[r²SCAN on r²SCAN+rVV10 geometries] amorphous SiO2 surface at a coverage of 4.1 OH per nm², C atom (bonded to 3 H and O; one of 4 alike) of intact adsorbed Ti(OMe)4, surface concentration Γ = 0.69 nm⁻² (remark: one small patch, and a learned potential made the glass; the surface is metastable, as it has a lower form): Q_Bader of C (ground state) = 0.39 e, net Bader charge of the core-ionized carbon atom, core-hole charge included = -0.60 e, extra electrons in the adsorbate's Bader volumes with the core hole relative to the ground state (overestimate of charge transfer) = 0.10, range (max − min) of C 1s shifts over like atoms in the initial-state approximation = 0.13 eV